Tl5F3Br2 [C2/m], S substituting for Br, 16.7% S; r2SCAN; total magnetic moment per cell 0.999 Bohr magnetons; highest spin moment of any atom 0.308 Bohr magnetons